Relaxed structures from a DFT study of SiH3SiH2SiH2 adsorbed on Si-terminated CoSi2(111) precovered with 5.4 Co per nm²

They can include metastable forms and reference structures, such as a clean host or a free molecule. Learned potentials proposed many of the starting structures, and made any amorphous part.

A slab (Co42H7Si75), relaxed in rev-vdW-DF2 with the first 54 atoms held:
124
Lattice="11.3475 0 0 -5.6737 9.8272 0 0 0 27.5" pbc="T T F"
Si 0 2.184 6
Si 3.783 2.184 6
Si 7.565 2.184 6
Si -1.891 5.46 6
Si 1.891 5.46 6
Si 5.674 5.46 6
Si -3.782 8.735 6
Si 0 8.735 6
Si 3.783 8.735 6
Co 1.891 1.092 6.772
Co 5.674 1.092 6.772
Co 9.456 1.092 6.772
Co 0 4.368 6.772
Co 3.783 4.368 6.772
Co 7.565 4.368 6.772
Co -1.891 7.643 6.772
Co 1.891 7.643 6.772
Co 5.674 7.643 6.772
Si 0 0 7.544
Si 3.783 0 7.544
Si 7.565 0 7.544
Si -1.891 3.276 7.544
Si 1.891 3.276 7.544
Si 5.674 3.276 7.544
Si -3.783 6.552 7.544
Si 0 6.552 7.544
Si 3.783 6.552 7.544
Si 1.891 1.092 9.088
Si 5.674 1.092 9.088
Si 9.456 1.092 9.088
Si 0 4.368 9.088
Si 3.783 4.368 9.088
Si 7.565 4.368 9.088
Si -1.891 7.643 9.088
Si 1.891 7.643 9.088
Si 5.674 7.643 9.088
Co 0 0 9.861
Co 3.783 0 9.861
Co 7.565 0 9.861
Co -1.891 3.276 9.861
Co 1.891 3.276 9.861
Co 5.674 3.276 9.861
Co -3.783 6.552 9.861
Co 0 6.552 9.861
Co 3.783 6.552 9.861
Si 0 2.184 10.633
Si 3.783 2.184 10.633
Si 7.565 2.184 10.633
Si -1.891 5.46 10.633
Si 1.891 5.46 10.633
Si 5.674 5.46 10.633
Si -3.782 8.735 10.633
Si 0 8.735 10.633
Si 3.783 8.735 10.633
Si 7.586 0 12.178
Si 1.915 3.248 12.172
Si -1.867 3.26 12.194
Si 5.696 3.258 12.194
Si -3.758 6.532 12.191
Si 0.019 6.535 12.179
Si 3.811 6.531 12.177
Si -5.642 9.816 12.17
Si -1.878 9.818 12.171
Co 1.911 5.42 12.931
Co 0.005 8.736 12.924
Co 3.812 8.732 12.92
Co 0.03 2.166 12.96
Co 3.792 2.164 12.963
Co 7.586 2.174 12.968
Co -1.866 5.445 12.962
Co 5.691 5.443 12.961
Co -3.761 8.724 12.96
Si 7.584 4.362 13.741
Si -1.877 7.626 13.746
Si 1.907 7.63 13.673
Si 5.693 7.628 13.738
Si 1.907 1.065 13.777
Si 5.697 1.09 13.755
Si 9.469 1.085 13.75
Si 0.006 4.358 13.761
Si 3.812 4.357 13.759
Si 0.071 2.16 15.192
Si 3.759 2.154 15.197
Si 1.915 5.476 15.169
Si 0.054 8.715 15.162
Si 3.768 8.702 15.158
Si -3.754 8.75 15.224
Si 7.599 2.152 15.277
Si -1.845 5.472 15.273
Si 5.685 5.477 15.274
Co 1.903 7.62 15.986
Co 1.919 1.048 16.142
Co 9.509 1.04 16.079
Co 5.7 1.058 16.085
Co 0.05 4.362 16.092
Co 3.787 4.375 16.089
Co 7.6 4.363 16.059
Co -1.847 7.68 16.061
Co 5.681 7.7 16.051
Si 7.585 0.065 16.791
Si 5.75 3.308 16.783
Si 9.44 3.286 16.778
Si -0.041 6.515 16.805
Si 3.873 6.511 16.808
Si 7.575 6.506 16.772
Si 1.919 3.265 17.154
Si -1.885 9.778 17.285
Co -0.042 2.162 17.38
Co 3.888 2.193 17.383
Si 5.677 9.728 17.399
Co 1.901 5.508 17.485
Co 0.077 8.697 17.475
Co 3.697 8.673 17.476
Co -3.762 8.6 17.558
Si 1.953 7.667 18.38
H -3.013 8.624 18.883
H 1.899 6.168 19.036
H 0.606 8.354 19.036
Si -4.631 8.389 19.703
Si 4.306 8.643 19.684
H 6.919 6.983 20.191
H 9.554 0.033 20.453
H 3.882 7.474 20.545
H -4.115 9.296 20.783

A slab (Co42H7Si75), relaxed in rev-vdW-DF2 with the first 54 atoms held:
124
Lattice="11.3475 0 0 -5.6737 9.8272 0 0 0 27.5" pbc="T T F"
Si 0 2.184 6
Si 3.783 2.184 6
Si 7.565 2.184 6
Si -1.891 5.46 6
Si 1.891 5.46 6
Si 5.674 5.46 6
Si -3.782 8.735 6
Si 0 8.735 6
Si 3.783 8.735 6
Co 1.891 1.092 6.772
Co 5.674 1.092 6.772
Co 9.456 1.092 6.772
Co 0 4.368 6.772
Co 3.783 4.368 6.772
Co 7.565 4.368 6.772
Co -1.891 7.643 6.772
Co 1.891 7.643 6.772
Co 5.674 7.643 6.772
Si 0 0 7.544
Si 3.783 0 7.544
Si 7.565 0 7.544
Si -1.891 3.276 7.544
Si 1.891 3.276 7.544
Si 5.674 3.276 7.544
Si -3.783 6.552 7.544
Si 0 6.552 7.544
Si 3.783 6.552 7.544
Si 1.891 1.092 9.088
Si 5.674 1.092 9.088
Si 9.456 1.092 9.088
Si 0 4.368 9.088
Si 3.783 4.368 9.088
Si 7.565 4.368 9.088
Si -1.891 7.643 9.088
Si 1.891 7.643 9.088
Si 5.674 7.643 9.088
Co 0 0 9.861
Co 3.783 0 9.861
Co 7.565 0 9.861
Co -1.891 3.276 9.861
Co 1.891 3.276 9.861
Co 5.674 3.276 9.861
Co -3.783 6.552 9.861
Co 0 6.552 9.861
Co 3.783 6.552 9.861
Si 0 2.184 10.633
Si 3.783 2.184 10.633
Si 7.565 2.184 10.633
Si -1.891 5.46 10.633
Si 1.891 5.46 10.633
Si 5.674 5.46 10.633
Si -3.782 8.735 10.633
Si 0 8.735 10.633
Si 3.783 8.735 10.633
Si 7.586 -0.001 12.178
Si 1.915 3.248 12.172
Si -1.867 3.26 12.194
Si 5.697 3.258 12.194
Si -3.757 6.532 12.191
Si 0.02 6.534 12.179
Si 3.811 6.531 12.177
Si -5.641 9.816 12.17
Si -1.878 9.818 12.171
Co 1.911 5.42 12.931
Co 0.005 8.735 12.924
Co 3.812 8.732 12.92
Co 0.03 2.165 12.96
Co 3.792 2.164 12.963
Co 7.586 2.173 12.968
Co -1.865 5.444 12.962
Co 5.692 5.443 12.961
Co -3.761 8.724 12.96
Si 7.584 4.362 13.741
Si -1.876 7.626 13.746
Si 1.907 7.63 13.673
Si 5.693 7.628 13.738
Si 1.908 1.065 13.777
Si 5.697 1.09 13.755
Si 9.469 1.085 13.75
Si 0.007 4.357 13.761
Si 3.812 4.357 13.759
Si 0.071 2.16 15.192
Si 3.759 2.154 15.197
Si 1.916 5.475 15.169
Si -3.753 8.75 15.224
Si 0.054 8.715 15.162
Si 3.768 8.701 15.157
Si 7.599 2.152 15.277
Si -1.845 5.471 15.273
Si 5.685 5.477 15.274
Co 1.903 7.62 15.986
Co 1.92 1.048 16.142
Co 9.509 1.039 16.079
Co 5.7 1.058 16.085
Co 0.05 4.362 16.092
Co 3.787 4.375 16.089
Co 7.6 4.363 16.059
Co -1.846 7.68 16.061
Co 5.681 7.699 16.051
Si 7.586 0.065 16.791
Si 5.75 3.307 16.783
Si 9.441 3.286 16.778
Si -0.04 6.514 16.805
Si 3.874 6.511 16.808
Si 7.576 6.506 16.771
Si 1.92 3.264 17.154
Si -1.884 9.777 17.285
Co -0.041 2.162 17.38
Co 3.889 2.193 17.383
Si 5.678 9.728 17.398
Co 1.902 5.508 17.485
Co 0.078 8.697 17.475
Co 3.698 8.673 17.476
Co -3.761 8.599 17.558
Si 1.953 7.667 18.38
H -3.015 8.624 18.885
H 1.898 6.167 19.036
H 0.606 8.354 19.036
Si -4.633 8.379 19.701
Si 4.304 8.643 19.684
H 6.911 6.968 20.179
H 9.558 0.036 20.451
H 3.876 7.478 20.549
H -4.116 9.276 20.788

A slab (Co42H7Si75), relaxed in rev-vdW-DF2 with the first 54 atoms held:
124
Lattice="11.3475 0 0 -5.6737 9.8272 0 0 0 27.5" pbc="T T F"
Si 0 2.184 6
Si 3.783 2.184 6
Si 7.565 2.184 6
Si -1.891 5.46 6
Si 1.891 5.46 6
Si 5.674 5.46 6
Si -3.782 8.735 6
Si 0 8.735 6
Si 3.783 8.735 6
Co 1.891 1.092 6.772
Co 5.674 1.092 6.772
Co 9.456 1.092 6.772
Co 0 4.368 6.772
Co 3.783 4.368 6.772
Co 7.565 4.368 6.772
Co -1.891 7.643 6.772
Co 1.891 7.643 6.772
Co 5.674 7.643 6.772
Si 0 0 7.544
Si 3.783 0 7.544
Si 7.565 0 7.544
Si -1.891 3.276 7.544
Si 1.891 3.276 7.544
Si 5.674 3.276 7.544
Si -3.783 6.552 7.544
Si 0 6.552 7.544
Si 3.783 6.552 7.544
Si 1.891 1.092 9.088
Si 5.674 1.092 9.088
Si 9.456 1.092 9.088
Si 0 4.368 9.088
Si 3.783 4.368 9.088
Si 7.565 4.368 9.088
Si -1.891 7.643 9.088
Si 1.891 7.643 9.088
Si 5.674 7.643 9.088
Co 0 0 9.861
Co 3.783 0 9.861
Co 7.565 0 9.861
Co -1.891 3.276 9.861
Co 1.891 3.276 9.861
Co 5.674 3.276 9.861
Co -3.783 6.552 9.861
Co 0 6.552 9.861
Co 3.783 6.552 9.861
Si 0 2.184 10.633
Si 3.783 2.184 10.633
Si 7.565 2.184 10.633
Si -1.891 5.46 10.633
Si 1.891 5.46 10.633
Si 5.674 5.46 10.633
Si -3.782 8.735 10.633
Si 0 8.735 10.633
Si 3.783 8.735 10.633
Si 1.909 3.248 12.175
Si -1.871 3.26 12.193
Si 5.707 3.258 12.192
Si -3.755 6.531 12.191
Si 0.019 6.532 12.178
Si 3.812 6.538 12.179
Si -5.646 9.823 12.175
Si -1.874 9.814 12.169
Si 1.914 9.824 12.179
Co 3.801 2.169 12.943
Co 1.913 5.428 12.925
Co -3.766 8.722 12.945
Co 0.011 8.731 12.933
Co 3.816 8.737 12.929
Co 0.018 2.17 12.964
Co 7.59 2.169 12.976
Co -1.87 5.444 12.962
Co 5.699 5.444 12.957
Si 1.908 1.071 13.742
Si 3.815 4.356 13.741
Si -1.872 7.628 13.741
Si 1.904 7.637 13.688
Si 5.694 7.623 13.743
Si 5.696 1.085 13.756
Si 9.467 1.093 13.781
Si 0.004 4.356 13.761
Si 7.586 4.353 13.766
Si 1.908 5.475 15.146
Si 0.035 2.148 15.219
Si 3.76 2.167 15.177
Si -3.763 8.724 15.201
Si 0.051 8.714 15.19
Si 3.768 8.719 15.155
Si 7.59 2.15 15.304
Si 5.689 5.446 15.275
Si -1.847 5.452 15.282
Co 1.904 7.634 15.985
Co -1.849 7.664 16.047
Co 1.899 1.039 16.088
Co 5.663 1.072 16.076
Co 9.498 1.071 16.135
Co 7.594 4.349 16.09
Co 0.024 4.35 16.094
Co 3.802 4.357 16.059
Co 5.673 7.643 16.055
Si 7.583 6.512 16.735
Si 7.56 0.021 16.828
Si -1.889 3.279 16.843
Si 5.725 3.288 16.828
Si 1.929 3.325 16.901
Si -0.05 6.523 16.875
Si 3.882 6.484 16.857
Si -1.801 9.739 17.105
Si 5.649 9.784 17.136
Co 1.916 5.53 17.367
Co 3.747 8.66 17.387
Co 3.797 2.134 17.466
Co -3.788 8.669 17.536
Co 0.082 2.169 17.554
Co 0.081 8.668 17.585
Si 1.991 1.196 18.535
H -3.781 7.837 18.89
H 0.841 8.852 18.894
H 3.326 2.317 18.96
H 0.629 2.032 19.095
Si -0.754 8.78 19.759
Si -3.121 9.128 19.751
H -0.624 7.449 20.446
H -0.212 9.803 20.714
H -3.916 8.847 20.991
